Computed values

compound & symmetry & system & functional & remark & result \\
\hline
Cd$_5$ZnSe$_5$Te & P3, trigonal & arsenic at the selenium position (site 2 of 3), 1 in 15 & r2SCAN+D3(BJ)-ATM & doubtful: the moment doesn't fit the electron count, so bands are partly filled on this k-mesh & net spin magnetic moment per cell 0.750 Bohr magnetons; maximum local spin moment 0.180 Bohr magnetons \\
Mg$_3$Pb$_4$S$_3$Se$_4$ & Cm, monoclinic & arsenic at the selenium position (site 4 of 4), 1 in 12 & r2SCAN meta-GGA & doubtful: the moment doesn't fit the electron count, so bands are partly filled on this k-mesh & net spin magnetic moment per cell 0.556 Bohr magnetons; maximum local spin moment 0.126 Bohr magnetons \\
CaOCl & - & neutral missing chlorine atom in a sheet, 24-atom cell & MS0 & - & net spin magnetic moment per cell 1 Bohr magnetons; maximum local spin moment 0.439 Bohr magnetons \\
SrRuIrO$_6$ (strontium ruthenium iridium oxide) & P312, trigonal & neutral native strontium interstitial, 27-atom cell & AK13 & doubtful & net spin magnetic moment per cell 5 Bohr magnetons; maximum local spin moment 1.728 Bohr magnetons \\
CaSn$_2$O$_4$ (calcium tin oxide) & Imma, orthorhombic & arsenic at the tin position (2-fold site), 25% As & DFT (PBEsol) & - & net spin magnetic moment per cell 1 Bohr magnetons; maximum local spin moment 0.191 Bohr magnetons \\
Mg$_7$CoGe$_6$O$_{21}$ & P1, triclinic & far pair & DFT (PBEsol) & - & net spin magnetic moment per cell 2 Bohr magnetons; maximum local spin moment 0.738 Bohr magnetons \\
Na$_2$Li$_2$NpO$_5$ (sodium lithium neptunium oxide) & Cm, monoclinic & platinum at the sodium position (site 1 of 2), 1 in 8 & HSE06 hybrid DFT & - & net spin magnetic moment per cell 5 Bohr magnetons \\
Tl$_2$MnCl$_2$Br$_4$ & I4/mmm, tetragonal & neutral chlorine on the manganese site, 36-atom cell & r2SCAN+rVV10 & - & net spin magnetic moment per cell 10 Bohr magnetons; maximum local spin moment 3.162 Bohr magnetons \\
gadolinium titanate (Gd$_2$Ti$_2$O$_7$) & Fd$\bar{3}$m, cubic & hafnium at the titanium position, 1 in 8 & SCAN+rVV10 & - & net spin magnetic moment per cell 56 Bohr magnetons; maximum local spin moment 6.828 Bohr magnetons \\
BaAl$_4$O$_7$ (barium aluminum oxide) & C2/c, monoclinic & neutral missing aluminum atom (site 2 of 2), 48-atom cell & r2SCAN+D3(BJ) & - & net spin magnetic moment per cell 3 Bohr magnetons; maximum local spin moment 0.737 Bohr magnetons \\
MgV$_2$O$_4$ (magnesium vanadium oxide) & I4$_1$/amd, tetragonal & hafnium at the vanadium position, 1 in 8 & HISS & - & net spin magnetic moment per cell 3 Bohr magnetons; maximum local spin moment 1.808 Bohr magnetons \\
tausonite (strontium titanate) & - & tungsten at the titanium position, 1 in 8 & DFT (PBEsol) & doubtful: the moment doesn't fit the electron count, so bands are partly filled on this k-mesh & net spin magnetic moment per cell 0.667 Bohr magnetons; maximum local spin moment 0.136 Bohr magnetons \\
LiZn2GaO4 & I-42m & Ag substituting for Zn, 1 in 8 & HSE06 hybrid DFT & - & net spin magnetic moment per cell 1 Bohr magnetons; maximum local spin moment 0.284 Bohr magnetons \\
In3Al2NP4 & Cm & neutral In interstitial, 30-atom cell & BLYP+D3 & doubtful: the moment doesn't fit the electron count, so bands are partly filled on this k-mesh & net spin magnetic moment per cell 0.667 Bohr magnetons; maximum local spin moment 0.140 Bohr magnetons \\
thallium pentaphosphide (TlP$_5$) & Pmc2$_1$, orthorhombic & silicon at the phosphorus position (site 4 of 8), 1 in 20 & DD-RSH-CAM & doubtful & net spin magnetic moment per cell 0.000 Bohr magnetons; maximum local spin moment 0.000 Bohr magnetons \\
åkermanite-type Sr$_2$CuSi$_2$O$_7$ & - & potassium at the strontium position, 1 in 8 & r2SCAN meta-GGA & - & net spin magnetic moment per cell 5 Bohr magnetons; maximum local spin moment 0.813 Bohr magnetons \\